DFT-r2SCAN gives a (100) slab of orthorhombic perovskite SrUO₃ an ionization potential of 3.06 eV.